Calculated properties

crystal	space group	method	result
La2NiIrGe4	Amm2	DFT (r2SCAN)	average Bader volume of La 21.8 Å3; average Bader volume of Ni 14.8 Å3; average Bader volume of Ir 22.6 Å3; average Bader volume of Ge 20.0 Å3
HfZrNb14	Cmmm	DFT (r2SCAN)	average Bader volume of Hf 17.1 Å3; average Bader volume of Zr 16.1 Å3; average Bader volume of Nb 18.8 Å3
BaHfCl6	C2/c	r2SCAN+rVV10	average Bader volume of Ba 25.9 Å3; average Bader volume of Hf 11.3 Å3; average Bader volume of Cl 31.5 Å3
LiY6In5	Cmmm	DFT (r2SCAN)	average Bader volume of Li 4.1 Å3; average Bader volume of Y 19.6 Å3; average Bader volume of In 38.8 Å3